Ru₃Zr on top of HfSiO₄ by DFT (r2SCAN) (remark: a learned potential made the glass; this method failed a lab check: effective work function on HfO₂) => eWF 4.297 eV
largely disordered Zn₃Ir on top of ZrO₂, with 7 interfacial O atoms per nm² by DFT (r2SCAN) (remark: a learned potential made the glass; this method failed its lab check) => eWF 4.848 eV
BeCo on top of ZrO₂ by DFT (r2SCAN) (remark: a learned potential made the glass; this method failed a lab check: effective work function on HfO₂) => eWF 4.165 eV
crystalline WYC₂ on top of Al₂O₃ by DFT (r2SCAN) (remark: a learned potential made the glass; this method failed its lab check) => eWF 3.778 eV